Calculated properties

* Sr2Pd4AgSb3 in P-4m2: r2SCAN density 7.82 g/cm³